First-principles data

compound	system	theory	remark	result
amorphous indium gallium oxide with an atomic In:Ga ratio of 2:1	O atom (bonded to 2 In and 2 Ga at 1.92 to 2.26 Å), quenched sample no. 2, free of defects	DFT (r2SCAN)	such values missed their lab check; a learned potential made the glass	electric quadrupole coupling constant C_Q of the O-17 nucleus 1.77 MHz; quadrupolar asymmetry 0.65
amorphous oxide with a metal composition of In:Ga:Zn = 4:1:1	O atom (bonded to 3 In and 1 Zn; 3.34 Å from the defect) at interstitial H (charge +1; as a hydroxyl; nearest metals In at 2.5 Å, In at 2.6 Å, In at 2.8 Å, Ga at 3.1 Å and In at 3.1 Å)	DFT (r2SCAN)	such values missed their lab check; a learned potential made the glass	electric quadrupole coupling constant C_Q of the O-17 nucleus 2.92 MHz; quadrupolar asymmetry 0.39
a-InGaZnO₄ (cooling rate 3 K/ps)	O atom (bonded to 1 In and 1 Ga; 3.94 Å from the defect) at interstitial H (charge -1; as a hydroxyl; nearest metals Zn at 2.5 Å, Ga at 2.7 Å, Ga at 2.8 Å, Zn at 2.8 Å and In at 2.9 Å)	HSE06 on r²SCAN geometries	such values missed their lab check; a learned potential made the glass; metals trap two of the electrons, and in HSE06 such forms are almost never as stable as charge +1; the sign means little, as η is near 1	electric quadrupole coupling constant C_Q of the O-17 nucleus 5.34 MHz
amorphous oxide with a metal composition of In:Ga:Zn = 2:1:3	O atom (bonded to 1 In, 1 Ga and 2 Zn; to 1 Ga and 2 Zn without the defect; 2.83 Å from the defect) at an O vacancy (charge +2; the missing O was bonded to 1 In, 1 Ga and 2 Zn; nearest metals Zn at 2.1 Å, Zn at 2.1 Å, In at 2.4 Å, Ga at 2.6 Å and In at 3.0 Å)	HSE06 on r²SCAN geometries	such values missed their lab check; a learned potential made the glass	electric quadrupole coupling constant C_Q of the O-17 nucleus -2.28 MHz
amorphous oxide with a metal composition of In:Ga:Zn = 2:2:1	O atom (bonded to 2 Ga and 1 Zn at 1.87 to 2.10 Å), quenched sample no. 2, free of defects	HSE06 on r²SCAN geometries	such values missed their lab check; a learned potential made the glass	electric quadrupole coupling constant C_Q of the O-17 nucleus 5.20 MHz
amorphous oxide with a metal composition of In:Ga:Zn = 2:1:1	O atom (bonded to 1 In, 1 Ga and 2 Zn; 2.97 Å from the defect) at an O vacancy holding one H (charge +1; as H on metal; the missing O was bonded to 1 Ga and 2 Zn; nearest metals Ga at 1.9 Å, Zn at 2.0 Å, Zn at 2.8 Å, Zn at 3.0 Å and Zn at 3.3 Å)	LAK on r²SCAN geometries	such values missed their lab check; a learned potential made the glass; the sign means little, as η is near 1	electric quadrupole coupling constant C_Q of the O-17 nucleus -2.44 MHz
amorphous oxide with a metal composition of In:Ga:Zn = 1:2:1	O atom (bonded to 3 Ga; 2.59 Å from the defect) at an O vacancy (charge 0; the missing O was bonded to 3 Ga; nearest metals Ga at 1.6 Å, Ga at 1.6 Å, Ga at 2.4 Å, Ga at 3.2 Å and Zn at 3.4 Å)	DFT (r2SCAN)	such values missed their lab check; a learned potential made the glass	electric quadrupole coupling constant C_Q of the O-17 nucleus 4.95 MHz; quadrupolar asymmetry 0.29
amorphous oxide with a metal composition of In:Ga:Zn = 3:1:2	O atom (bonded to 3 In; 3.27 Å from the defect) at an O vacancy holding two H (charge 0; as two H on metals; the missing O was bonded to 4 In; nearest metals In at 1.9 Å, In at 2.2 Å, In at 2.4 Å, In at 2.4 Å and Ga at 3.4 Å)	LAK on r²SCAN geometries	such values missed their lab check; a learned potential made the glass	electric quadrupole coupling constant C_Q of the O-17 nucleus 5.43 MHz
amorphous indium gallium oxide with an atomic In:Ga ratio of 1:2	O atom (bonded to 1 In and 2 Ga at 1.85 to 2.17 Å), quenched sample no. 2, free of defects	r²SCAN with semicore states	such values missed their lab check; a learned potential made the glass	electric quadrupole coupling constant C_Q of the O-17 nucleus 5.08 MHz
amorphous oxide with a metal composition of In:Ga:Zn = 1:3:6	O atom (bonded to 1 Ga and 3 Zn; 3.05 Å from the defect) at an O vacancy (charge +2; the missing O was bonded to 4 Zn; nearest metals Zn at 2.2 Å, Zn at 2.3 Å, Zn at 2.5 Å, Zn at 2.6 Å and Zn at 2.7 Å)	HSE06 on r²SCAN geometries	such values missed their lab check; a learned potential made the glass	electric quadrupole coupling constant C_Q of the O-17 nucleus 3.83 MHz
amorphous oxide with a metal composition of In:Ga:Zn = 1:3:2	O atom (bonded to 2 Ga and 1 Zn; 3.96 Å from the defect) at an O vacancy (charge +2; the missing O was bonded to 1 In, 1 Ga and 2 Zn; nearest metals In at 2.4 Å, Zn at 2.5 Å, Zn at 2.8 Å, Ga at 3.0 Å and Ga at 3.3 Å)	LAK on r²SCAN geometries	such values missed their lab check; a learned potential made the glass	electric quadrupole coupling constant C_Q of the O-17 nucleus 5.57 MHz
amorphous oxide with a metal composition of In:Ga:Zn = 5:1:6	O atom (bonded to 1 In and 3 Zn at 1.93 to 2.20 Å), quenched sample no. 2, free of defects	r²SCAN with semicore states	such values missed their lab check; a learned potential made the glass	electric quadrupole coupling constant C_Q of the O-17 nucleus -2.30 MHz
amorphous oxide with a metal composition of In:Ga:Zn = 1:4:1	O atom (bonded to 2 In and 2 Ga; 4.00 Å from the defect) at interstitial H (charge -1; as a hydroxyl; nearest metals Ga at 2.4 Å, Ga at 2.4 Å, Ga at 2.4 Å, Ga at 2.5 Å and Ga at 2.8 Å)	HSE06 on r²SCAN geometries	such values missed their lab check; a learned potential made the glass; it may ionize in a larger cell; metals trap two of the electrons, and in HSE06 such forms are almost never as stable as charge +1	electric quadrupole coupling constant C_Q of the O-17 nucleus -2.78 MHz
amorphous indium zinc oxide with an atomic In:Zn ratio of 1:3	O atom (bonded to 1 In and 3 Zn; 3.39 Å from the defect) at an O vacancy holding two H (charge +2; as one H on metal and a hydroxyl; the missing O was bonded to 3 In and 1 Zn; nearest metals Zn at 2.1 Å, In at 2.1 Å, In at 2.2 Å, In at 2.7 Å and Zn at 2.8 Å)	LAK on r²SCAN geometries	such values missed their lab check; a learned potential made the glass	electric quadrupole coupling constant C_Q of the O-17 nucleus 2.05 MHz
amorphous In-Zn oxide (In:Zn = 1:2)	O atom (of a hydroxyl; neighbours Zn at 1.99 Å (which has 4 O), Zn at 2.13 Å (4 O), In at 2.29 Å (6 O); H at 0.989 Å; 0.99 Å from the defect) at interstitial H (charge +1; as a hydroxyl; nearest metals Zn at 2.5 Å, Zn at 2.5 Å, In at 2.7 Å, In at 2.9 Å and Zn at 3.1 Å)	HSE06 on r²SCAN geometries	such values missed their lab check; a learned potential made the glass; includes a lasting rearrangement of the glass; the sign means little, as η is near 1	electric quadrupole coupling constant C_Q of the O-17 nucleus -4.73 MHz; quadrupolar asymmetry 0.89
amorphous oxide with a metal composition of In:Ga:Zn = 1:1:2	O atom (bonded to 1 Ga and 2 Zn; 2.81 Å from the defect) at an O vacancy holding one H (charge -1; as H on metal; the missing O was bonded to 1 In, 1 Ga and 2 Zn; nearest metals Zn at 2.0 Å, Ga at 2.0 Å, In at 2.1 Å, Zn at 2.3 Å and Zn at 3.4 Å)	LAK on r²SCAN geometries	such values missed their lab check; a learned potential made the glass; it may ionize in a larger cell; metals trap two of the electrons, and in HSE06 such forms are almost never as stable as charge +1	electric quadrupole coupling constant C_Q of the O-17 nucleus 4.49 MHz
amorphous In-Ga-Zn oxide (In:Ga:Zn = 3:1:1)	O atom (bonded to 1 In and 2 Ga at 1.83 to 2.16 Å), defect-free, quenched sample 1	LAK on r²SCAN geometries	such values missed their lab check; a learned potential made the glass	electric quadrupole coupling constant C_Q of the O-17 nucleus 4.85 MHz
amorphous oxide with a metal composition of In:Ga:Zn = 4:2:3	O atom (bonded to 2 In and 2 Ga; 3.48 Å from the defect) at an O vacancy holding one H (charge -1; as H on metal; the missing O was bonded to 3 In and 1 Zn; nearest metals In at 2.2 Å, In at 2.2 Å, Zn at 2.3 Å, In at 2.3 Å and Ga at 3.2 Å)	DFT (r2SCAN)	such values missed their lab check; a learned potential made the glass; it may ionize in a larger cell; metals trap two of the electrons, and in HSE06 such forms are almost never as stable as charge +1	electric quadrupole coupling constant C_Q of the O-17 nucleus 3.54 MHz; quadrupolar asymmetry 0.31
amorphous oxide with a metal composition of In:Ga:Zn = 5:1:3	O atom (bonded to 1 In and 3 Zn; 3.68 Å from the defect) at an O vacancy (charge +2; the missing O was bonded to 1 Ga and 2 Zn; nearest metals Zn at 2.4 Å, Ga at 2.5 Å, Zn at 2.7 Å, Zn at 3.0 Å and Zn at 3.4 Å)	DFT (r2SCAN)	such values missed their lab check; a learned potential made the glass; includes a lasting rearrangement of the glass	electric quadrupole coupling constant C_Q of the O-17 nucleus 4.08 MHz; quadrupolar asymmetry 0.85
amorphous In-Ga-Zn oxide (In:Ga:Zn = 1:1:4)	O atom (bonded to 1 Ga and 3 Zn; 3.62 Å from the defect) at interstitial H (charge -1; as H on metal; nearest metals Ga at 1.5 Å, Ga at 2.3 Å, Zn at 2.5 Å, Zn at 3.0 Å and Ga at 3.1 Å)	LAK on r²SCAN geometries	such values missed their lab check; a learned potential made the glass; usually not the lowest form at this charge	electric quadrupole coupling constant C_Q of the O-17 nucleus -2.73 MHz
amorphous indium zinc oxide with an atomic In:Zn ratio of 1:1	O atom (bonded to 3 In and 2 Zn; to 2 In and 2 Zn without the defect; 3.83 Å from the defect) at an O vacancy (charge +2; the missing O was bonded to 3 In and 1 Zn; nearest metals Zn at 2.1 Å, In at 2.2 Å, In at 2.5 Å, In at 2.7 Å and Zn at 3.4 Å)	HSE06 on r²SCAN geometries	such values missed their lab check; a learned potential made the glass	electric quadrupole coupling constant C_Q of the O-17 nucleus -2.67 MHz
amorphous In-Ga oxide (In:Ga = 3:1)	O atom (bonded to 3 In and 1 Ga; 3.94 Å from the defect) at an O vacancy holding two H (charge +2; as one H on metal and a hydroxyl; the missing O was bonded to 1 In and 2 Ga; nearest metals In at 1.8 Å, Ga at 1.8 Å, Ga at 2.7 Å, Ga at 2.9 Å and Ga at 3.5 Å)	DFT (r2SCAN)	such values missed their lab check; a learned potential made the glass	electric quadrupole coupling constant C_Q of the O-17 nucleus -2.38 MHz; quadrupolar asymmetry 0.57
amorphous Ga-Zn oxide (Ga:Zn = 1:1)	O atom (bonded to 1 Ga and 2 Zn; to 1 Ga and 3 Zn without the defect; 2.95 Å from the defect) at an O vacancy holding one H (charge +1; as H on metal; the missing O was bonded to 2 Ga and 1 Zn; nearest metals Zn at 1.9 Å, Ga at 2.1 Å, Ga at 2.2 Å, Ga at 3.2 Å and Zn at 3.2 Å)	DFT (r2SCAN)	such values missed their lab check; a learned potential made the glass	electric quadrupole coupling constant C_Q of the O-17 nucleus 4.43 MHz; quadrupolar asymmetry 0.88